First-principles data

According to r2SCAN meta-GGA, copper at the [1-10] tilt Σ11 (113) symmetric coincidence-site-lattice grain boundary in FCC Al (solute at the most compressed Al site of the GB, 1 atom per 0.93 nm²) (remark: this method missed its lab check) has a ΔE_seg (bulk Al substitutional reference, negative = exothermic segregation) of 0.05 eV.
At the DFT (PBEsol) level, a 5-atom In cluster on bare ZrN(100) (unreacted with the surface) (remark: the same calculation in r2SCAN+rVV10 missed its lab check) shows an energy of the heaped or upright form less the flat-lying form of 0.38 eV.
According to r2SCAN meta-GGA, the Ni(i) defect in zinc-blende ZnSe (F-43m) has a Bader charge of the Ni atom in charge state +2 of 0.65 e, a Bader charge of the Ni atom in charge state +1 of 0.34 e and a Bader charge of the Ni atom in charge state 0 of 0.06 e.
At the PBEsol on HSE06 geometries level, O(i)-O(i) in monoclinic gallium sesquioxide (charge +1, spin 1/2, about C1 symmetry, nucleus: Ga with 6 O at 1.91 to 2.04 Å, 2.02 Å from the atom with the most spin) (remark: this charge is never the stable one; the isotropic part lacks core polarization) shows a Fermi contact term for ⁶⁹Ga of -44.5 MHz and a b(⁶⁹Ga) (axial hf term, A∥ = a + 2b) of 2.21 MHz.